Calculated properties

ordered MgS0.6Se0.2Te0.2 (R3m, rhombohedral) was studied in DFT-PBEsol, where its hole mass (harmonic mean over directions) equals 0.448 m_e.
Within DFT-r2SCAN, ordered Sc0.4Ga0.4In0.2N (Immm, orthorhombic) (remark: doubtful) is found to have a hole mass (harmonic mean over directions) of 0.489 m_e.
Cs2SnBr4I2 (I4/mmm, tetragonal) was studied in DFT-r2SCAN (remark: doubtful), where its hole mass (harmonic mean over directions) equals 1.039 m_e.
MgAl2SiO6 (R-3, rhombohedral) was studied in DFT-r2SCAN, where its hole mass (harmonic mean over directions) equals 1.965 m_e.
Within DFT-r2SCAN, KGeAs (P63mc) is found to have a hole mass (harmonic mean over directions) of 0.322 m_e.
Within DFT-r2SCAN, ordered MgHf0.5Ti0.5O3 (R3, rhombohedral) (remark: doubtful: two programs disagree under PBEsol) is found to have a hole mass (harmonic mean over directions) of 2.745 m_e.
CsRb2Au3As2 (R-3m) was studied in DFT-r2SCAN, where its hole mass (harmonic mean over directions) equals 0.628 m_e.
KTlPb2Cl6 (R3) was studied in DFT-r2SCAN, where its hole mass (harmonic mean over directions) equals 0.544 m_e.
Within mTASK, SnZrSi2O7 (C2) (remark: doubtful) is found to have a hole mass (harmonic mean over directions) of 1.888 m_e.
Cs2NaRhCl6 (P-3m1, trigonal) was studied in DFT-HSE06 (remark: doubtful), where its hole mass (harmonic mean over directions) equals 3.686 m_e.
Mg2GeO4 (magnesium orthogermanate) (Imma, orthorhombic) was studied in DFT-PBEsol (remark: doubtful), where its hole mass (harmonic mean over directions) equals 2.395 m_e.
RbLiCdO2 (C2/m, monoclinic) was studied in DFT-r2SCAN (remark: doubtful), where its hole mass (harmonic mean over directions) equals 2.098 m_e.